Task: estimate the v2-sregTM result for the (100) surface of NbRh5 (Cmmm) (7.7 Å film).
Answer: DOS near EF (about ±0.2 eV) 1.322 states/eV per atom

Q: What does DFT-HSE06 give for a (100) slab of ZrTiZnGa (I4̄m2, no. 119) (8.3 Å film)?
A: The DOS near EF (about ±0.2 eV) is 0.765 states/eV per atom.

Task: estimate the r²SCAN+SOC result for the (110) surface of LaPt (Fm-3m) (8.4 Å film).
Answer: DOS near EF (about ±0.2 eV) 0.619 states/eV per atom

Task: estimate the rVV10 result for a sheet of Hf2TiSe2Te4 (C2/m) (2 layers).
Answer: DOS near EF (about ±0.2 eV) 0.289 states/eV per atom